Task: estimate the WC result for a (110) film of TiRu (about 9 Å thick, with Fe for the outermost Ti).
Answer: work function 4.73 eV

Q: What does LDA give for a neutral Pt self-interstitial in Sc2Pt4ZnSi3 [P-4m2] (30-atom cell)?
A: The density of states within about 0.4 eV of the Fermi level is 0.573 states/eV per atom.